{"formula": "Sn₂AuSb₂", "sg": "C222, #21", "case": "-2.25% uniaxial strain along [100]", "xc": "r²SCAN", "a-axis length [Å]": 6.266, "b [Å]": 12.50, "c [Å]": 6.707, "calculated density [g cm⁻³]": 8.573, "average distance from each atom to its closest neighbor [Å]": 2.824, "shortest bond length from Sb to its first coordination sphere [Å]": 2.824}
{"formula": "GaAlIn₂N₄", "sg": "Cm, #8", "case": "+1% biaxial strain in the (100) plane", "xc": "HSE06@PBE", "theoretical band-gap energy [eV]": 1.80}
{"formula": "Hg₄ICl₇", "sg": "Pm, #6", "xc": "PET-OMat-S (machine-learned potential)", "remark": "doubtful: it relaxed to a cell whose proportions differ from the given one's by over 8%", "average volume per atom [Å³ per atom]": 36.1}
{"formula": "wurtzite BeTe", "xc": "HSE06@PBE", "theoretical band-gap energy [eV]": 2.83, "lab value": "BeTe (zinc blende, F-43m): band gap 2.8 eV (300 K, indirect, optical reflection)"}